Relaxed structures from a DFT study of CO2 adsorbed on Ir(100)

They can include metastable forms and reference structures, such as a clean host or a free molecule. Learned potentials proposed many of the starting structures, and made any amorphous part.

A slab (CIr80O2), relaxed in rev-vdW-DF2 with the first 48 atoms held:
83
Lattice="10.9144 0 0 0 10.9144 0 0 0 25" pbc="T T F"
Ir 0 0 6
Ir 2.729 0 6
Ir 5.457 0 6
Ir 8.186 0 6
Ir 0 2.729 6
Ir 2.729 2.729 6
Ir 5.457 2.729 6
Ir 8.186 2.729 6
Ir 0 5.457 6
Ir 2.729 5.457 6
Ir 5.457 5.457 6
Ir 8.186 5.457 6
Ir 0 8.186 6
Ir 2.729 8.186 6
Ir 5.457 8.186 6
Ir 8.186 8.186 6
Ir 1.364 1.364 7.929
Ir 4.093 1.364 7.929
Ir 6.822 1.364 7.929
Ir 9.55 1.364 7.929
Ir 1.364 4.093 7.929
Ir 4.093 4.093 7.929
Ir 6.822 4.093 7.929
Ir 9.55 4.093 7.929
Ir 1.364 6.822 7.929
Ir 4.093 6.822 7.929
Ir 6.822 6.822 7.929
Ir 9.55 6.822 7.929
Ir 1.364 9.55 7.929
Ir 4.093 9.55 7.929
Ir 6.822 9.55 7.929
Ir 9.55 9.55 7.929
Ir 0 0 9.859
Ir 2.729 0 9.859
Ir 5.457 0 9.859
Ir 8.186 0 9.859
Ir 0 2.729 9.859
Ir 2.729 2.729 9.859
Ir 5.457 2.729 9.859
Ir 8.186 2.729 9.859
Ir 0 5.457 9.859
Ir 2.729 5.457 9.859
Ir 5.457 5.457 9.859
Ir 8.186 5.457 9.859
Ir 0 8.186 9.859
Ir 2.729 8.186 9.859
Ir 5.457 8.186 9.859
Ir 8.186 8.186 9.859
Ir 1.371 1.378 11.833
Ir 4.085 1.357 11.834
Ir 6.817 1.367 11.824
Ir 9.547 1.366 11.812
Ir 1.38 4.076 11.841
Ir 4.096 4.088 11.825
Ir 6.834 4.105 11.799
Ir 9.555 4.095 11.81
Ir 1.358 6.81 11.809
Ir 4.095 6.818 11.812
Ir 6.824 6.827 11.81
Ir 9.548 6.82 11.814
Ir 1.358 9.544 11.798
Ir 9.539 9.545 11.809
Ir 4.106 9.557 11.833
Ir 6.805 9.566 11.841
Ir 8.181 2.736 13.636
Ir 10.884 2.728 13.645
Ir 2.726 5.477 13.637
Ir 5.464 5.453 13.636
Ir 8.187 5.459 13.637
Ir 10.909 5.459 13.638
Ir 2.723 8.172 13.63
Ir 5.457 8.156 13.645
Ir 8.187 8.18 13.638
Ir 10.913 8.185 13.633
Ir 2.676 10.862 13.621
Ir 8.205 10.913 13.638
Ir 10.9 10.908 13.631
Ir 2.665 2.744 13.73
Ir 5.473 2.744 13.683
Ir 5.474 10.853 13.729
C 4.589 1.872 15.28
O 5.062 0.747 15.685
O 3.474 2.356 15.694

A slab (CIr80O2), relaxed in rev-vdW-DF2 with the first 48 atoms held:
83
Lattice="10.9144 0 0 0 10.9144 0 0 0 25" pbc="T T F"
Ir 0 0 6
Ir 2.729 0 6
Ir 5.457 0 6
Ir 8.186 0 6
Ir 0 2.729 6
Ir 2.729 2.729 6
Ir 5.457 2.729 6
Ir 8.186 2.729 6
Ir 0 5.457 6
Ir 2.729 5.457 6
Ir 5.457 5.457 6
Ir 8.186 5.457 6
Ir 0 8.186 6
Ir 2.729 8.186 6
Ir 5.457 8.186 6
Ir 8.186 8.186 6
Ir 1.364 1.364 7.929
Ir 4.093 1.364 7.929
Ir 6.822 1.364 7.929
Ir 9.55 1.364 7.929
Ir 1.364 4.093 7.929
Ir 4.093 4.093 7.929
Ir 6.822 4.093 7.929
Ir 9.55 4.093 7.929
Ir 1.364 6.822 7.929
Ir 4.093 6.822 7.929
Ir 6.822 6.822 7.929
Ir 9.55 6.822 7.929
Ir 1.364 9.55 7.929
Ir 4.093 9.55 7.929
Ir 6.822 9.55 7.929
Ir 9.55 9.55 7.929
Ir 0 0 9.859
Ir 2.729 0 9.859
Ir 5.457 0 9.859
Ir 8.186 0 9.859
Ir 0 2.729 9.859
Ir 2.729 2.729 9.859
Ir 5.457 2.729 9.859
Ir 8.186 2.729 9.859
Ir 0 5.457 9.859
Ir 2.729 5.457 9.859
Ir 5.457 5.457 9.859
Ir 8.186 5.457 9.859
Ir 0 8.186 9.859
Ir 2.729 8.186 9.859
Ir 5.457 8.186 9.859
Ir 8.186 8.186 9.859
Ir 1.365 1.364 11.821
Ir 4.093 1.365 11.821
Ir 6.821 1.364 11.82
Ir 9.551 1.363 11.819
Ir 1.364 4.093 11.821
Ir 4.093 4.092 11.82
Ir 6.822 4.093 11.82
Ir 9.55 4.094 11.82
Ir 1.364 6.822 11.82
Ir 4.092 6.823 11.819
Ir 6.822 6.822 11.82
Ir 9.55 6.821 11.821
Ir 9.55 9.55 11.82
Ir 1.364 9.55 11.821
Ir 4.093 9.551 11.821
Ir 6.822 9.55 11.82
Ir 0 0 13.64
Ir 2.729 0 13.64
Ir 5.457 -0.001 13.641
Ir 8.186 0.001 13.64
Ir -0.001 2.729 13.64
Ir 2.728 2.729 13.641
Ir 5.458 2.729 13.643
Ir 8.187 2.727 13.637
Ir 0.001 5.457 13.641
Ir 2.73 5.457 13.64
Ir 5.456 5.459 13.637
Ir 8.185 5.457 13.643
Ir 0 8.186 13.641
Ir 2.729 8.186 13.64
Ir 5.457 8.185 13.64
Ir 8.186 8.187 13.641
O 6.06 3.409 17.045
C 6.891 4.232 17.012
O 7.722 5.055 16.982

A slab (CIr80O2), relaxed in rev-vdW-DF2 with the first 48 atoms held:
83
Lattice="10.9144 0 0 0 10.9144 0 0 0 25" pbc="T T F"
Ir 0 0 6
Ir 2.729 0 6
Ir 5.457 0 6
Ir 8.186 0 6
Ir 0 2.729 6
Ir 2.729 2.729 6
Ir 5.457 2.729 6
Ir 8.186 2.729 6
Ir 0 5.457 6
Ir 2.729 5.457 6
Ir 5.457 5.457 6
Ir 8.186 5.457 6
Ir 0 8.186 6
Ir 2.729 8.186 6
Ir 5.457 8.186 6
Ir 8.186 8.186 6
Ir 1.364 1.364 7.929
Ir 4.093 1.364 7.929
Ir 6.822 1.364 7.929
Ir 9.55 1.364 7.929
Ir 1.364 4.093 7.929
Ir 4.093 4.093 7.929
Ir 6.822 4.093 7.929
Ir 9.55 4.093 7.929
Ir 1.364 6.822 7.929
Ir 4.093 6.822 7.929
Ir 6.822 6.822 7.929
Ir 9.55 6.822 7.929
Ir 1.364 9.55 7.929
Ir 4.093 9.55 7.929
Ir 6.822 9.55 7.929
Ir 9.55 9.55 7.929
Ir 0 0 9.859
Ir 2.729 0 9.859
Ir 5.457 0 9.859
Ir 8.186 0 9.859
Ir 0 2.729 9.859
Ir 2.729 2.729 9.859
Ir 5.457 2.729 9.859
Ir 8.186 2.729 9.859
Ir 0 5.457 9.859
Ir 2.729 5.457 9.859
Ir 5.457 5.457 9.859
Ir 8.186 5.457 9.859
Ir 0 8.186 9.859
Ir 2.729 8.186 9.859
Ir 5.457 8.186 9.859
Ir 8.186 8.186 9.859
Ir 1.363 1.366 11.816
Ir 4.085 1.361 11.811
Ir 6.83 1.375 11.822
Ir 9.556 1.37 11.833
Ir 1.363 4.093 11.811
Ir 4.093 4.091 11.809
Ir 6.833 4.08 11.838
Ir 9.546 4.097 11.832
Ir 1.356 6.815 11.825
Ir 4.094 6.824 11.808
Ir 6.835 6.804 11.833
Ir 9.553 6.828 11.819
Ir 4.091 9.549 11.812
Ir 6.814 9.548 11.804
Ir 1.367 9.551 11.808
Ir 9.553 9.557 11.81
Ir 0.005 0.002 13.64
Ir 2.721 2.729 13.637
Ir 5.414 2.721 13.636
Ir 2.75 5.463 13.633
Ir 5.438 5.459 13.638
Ir 0.006 8.208 13.635
Ir 2.732 8.192 13.636
Ir 5.454 8.189 13.637
Ir 8.187 8.202 13.632
Ir 2.726 10.912 13.636
Ir 5.449 10.907 13.635
Ir 8.179 10.885 13.628
Ir 0.03 2.749 13.721
Ir 8.057 2.661 13.743
Ir 0.076 5.499 13.683
Ir 8.133 5.5 13.692
C 9.655 3.511 15.102
O 9.638 4.881 15.211
O 8.794 2.856 15.774

A slab (CIr80O2), relaxed in rev-vdW-DF2 with the first 48 atoms held:
83
Lattice="10.9144 0 0 0 10.9144 0 0 0 25" pbc="T T F"
Ir 0 0 6
Ir 2.729 0 6
Ir 5.457 0 6
Ir 8.186 0 6
Ir 0 2.729 6
Ir 2.729 2.729 6
Ir 5.457 2.729 6
Ir 8.186 2.729 6
Ir 0 5.457 6
Ir 2.729 5.457 6
Ir 5.457 5.457 6
Ir 8.186 5.457 6
Ir 0 8.186 6
Ir 2.729 8.186 6
Ir 5.457 8.186 6
Ir 8.186 8.186 6
Ir 1.364 1.364 7.929
Ir 4.093 1.364 7.929
Ir 6.822 1.364 7.929
Ir 9.55 1.364 7.929
Ir 1.364 4.093 7.929
Ir 4.093 4.093 7.929
Ir 6.822 4.093 7.929
Ir 9.55 4.093 7.929
Ir 1.364 6.822 7.929
Ir 4.093 6.822 7.929
Ir 6.822 6.822 7.929
Ir 9.55 6.822 7.929
Ir 1.364 9.55 7.929
Ir 4.093 9.55 7.929
Ir 6.822 9.55 7.929
Ir 9.55 9.55 7.929
Ir 0 0 9.859
Ir 2.729 0 9.859
Ir 5.457 0 9.859
Ir 8.186 0 9.859
Ir 0 2.729 9.859
Ir 2.729 2.729 9.859
Ir 5.457 2.729 9.859
Ir 8.186 2.729 9.859
Ir 0 5.457 9.859
Ir 2.729 5.457 9.859
Ir 5.457 5.457 9.859
Ir 8.186 5.457 9.859
Ir 0 8.186 9.859
Ir 2.729 8.186 9.859
Ir 5.457 8.186 9.859
Ir 8.186 8.186 9.859
Ir 1.364 1.364 11.82
Ir 4.093 1.365 11.82
Ir 6.822 1.365 11.82
Ir 9.55 1.365 11.82
Ir 1.364 4.093 11.82
Ir 4.093 4.093 11.821
Ir 6.822 4.093 11.821
Ir 9.55 4.093 11.821
Ir 1.364 6.821 11.82
Ir 4.093 6.821 11.821
Ir 6.822 6.821 11.821
Ir 9.55 6.821 11.821
Ir 4.093 9.55 11.82
Ir 6.821 9.55 11.821
Ir 9.55 9.55 11.82
Ir 1.364 9.55 11.82
Ir 0 0 13.64
Ir 2.729 0.001 13.641
Ir 5.457 0 13.64
Ir 8.185 0 13.64
Ir 0.001 2.729 13.64
Ir 2.728 2.729 13.64
Ir 5.457 2.728 13.641
Ir 8.186 2.728 13.641
Ir 0 5.457 13.64
Ir 2.728 5.457 13.64
Ir 5.457 5.457 13.64
Ir 8.186 5.457 13.64
Ir 0.001 8.185 13.64
Ir 2.728 8.185 13.64
Ir 5.457 8.186 13.641
Ir 8.186 8.186 13.641
O 0.164 10.743 17.019
C 1.334 10.702 17.028
O 2.503 10.662 17.038

A slab (CIr80O2), relaxed in rev-vdW-DF2 with the first 48 atoms held:
83
Lattice="10.9144 0 0 0 10.9144 0 0 0 25" pbc="T T F"
Ir 0 0 6
Ir 2.729 0 6
Ir 5.457 0 6
Ir 8.186 0 6
Ir 0 2.729 6
Ir 2.729 2.729 6
Ir 5.457 2.729 6
Ir 8.186 2.729 6
Ir 0 5.457 6
Ir 2.729 5.457 6
Ir 5.457 5.457 6
Ir 8.186 5.457 6
Ir 0 8.186 6
Ir 2.729 8.186 6
Ir 5.457 8.186 6
Ir 8.186 8.186 6
Ir 1.364 1.364 7.929
Ir 4.093 1.364 7.929
Ir 6.822 1.364 7.929
Ir 9.55 1.364 7.929
Ir 1.364 4.093 7.929
Ir 4.093 4.093 7.929
Ir 6.822 4.093 7.929
Ir 9.55 4.093 7.929
Ir 1.364 6.822 7.929
Ir 4.093 6.822 7.929
Ir 6.822 6.822 7.929
Ir 9.55 6.822 7.929
Ir 1.364 9.55 7.929
Ir 4.093 9.55 7.929
Ir 6.822 9.55 7.929
Ir 9.55 9.55 7.929
Ir 0 0 9.859
Ir 2.729 0 9.859
Ir 5.457 0 9.859
Ir 8.186 0 9.859
Ir 0 2.729 9.859
Ir 2.729 2.729 9.859
Ir 5.457 2.729 9.859
Ir 8.186 2.729 9.859
Ir 0 5.457 9.859
Ir 2.729 5.457 9.859
Ir 5.457 5.457 9.859
Ir 8.186 5.457 9.859
Ir 0 8.186 9.859
Ir 2.729 8.186 9.859
Ir 5.457 8.186 9.859
Ir 8.186 8.186 9.859
Ir 6.836 1.349 11.841
Ir 9.535 1.349 11.842
Ir 1.361 1.37 11.81
Ir 4.096 1.37 11.81
Ir 1.366 4.094 11.816
Ir 4.091 4.095 11.816
Ir 6.822 4.092 11.816
Ir 9.55 4.092 11.816
Ir 1.366 6.819 11.816
Ir 4.092 6.819 11.816
Ir 6.817 6.818 11.819
Ir 9.555 6.817 11.819
Ir 1.365 9.55 11.812
Ir 4.092 9.55 11.812
Ir 6.821 9.545 11.831
Ir 9.551 9.545 11.831
Ir 0.029 0.005 13.634
Ir 2.729 0.002 13.633
Ir 5.428 0.005 13.634
Ir 0.002 2.732 13.638
Ir 2.729 2.726 13.636
Ir 5.456 2.732 13.638
Ir 8.186 2.755 13.645
Ir 0.002 5.457 13.638
Ir 2.729 5.458 13.638
Ir 5.456 5.457 13.638
Ir 8.186 5.458 13.641
Ir 0.016 8.184 13.638
Ir 2.729 8.184 13.636
Ir 5.442 8.185 13.638
Ir 8.186 0.03 13.719
Ir 8.186 8.199 13.694
C 8.184 8.943 15.638
O 8.177 10.252 15.662
O 8.188 8.177 16.572
